DFT results

formula & symmetry & method & static dielectric constant \\
\hline
SrCaAs2 & P-62m & r²SCAN+rVV10 & 11.8 \\